PBEsol run on (010)-oriented CuHgIS surface (#33), 4.2 Å thick film finished: electron affinity χ = 3.8 eV
HISS run on InGa3PAs3 (Amm2) finished: computed largest eigenvalue gap in the neighborhood of the Fermi level = 1.335 eV, computed gap between the highest occupied and lowest unoccupied levels = 1.335 eV
LDA run on Ga2Al4As3Sb3 (Pm), neutral Al vacancy (site 3 of 4), 24-atom cell finished: computed gap between the highest occupied and lowest unoccupied levels = 0.000 eV
SevenNet-l3i5 (machine-learned potential) run on Ba₄Cl₄Si (#12), Cs substituting for Ba (CsBa) (next to 4 Cl and 2 Si), 1/12 substitution finished: substitution energy E_sub = 1.2 eV
r2SCAN run on Y3AuZn2 (P4/mmm), neutral Zn vacancy, 24-atom cell finished: electronic DOS in a window of about ±0.4 eV centered on the Fermi energy = 0.711 states/eV per atom
PBEsol run on damiaoite (In₂Pt), Pd substituting for In (PdIn), 1/16 substitution (remark: doubtful) finished: electronic DOS in a window of about ±0.4 eV centered on the Fermi energy = 0.370 states/eV per atom
PBEsol run on BeTe₂Zn (#122) finished: computed smallest direct gap = 2.010 eV
LDA run on Al₁₆Ir₇Ti₆ (#225), Ga substituting for Al (GaAl) (13-fold site), 1/16 substitution (remark: doubtful) finished: electronic DOS in a window of about ±0.4 eV centered on the Fermi energy = 0.530 states/eV per atom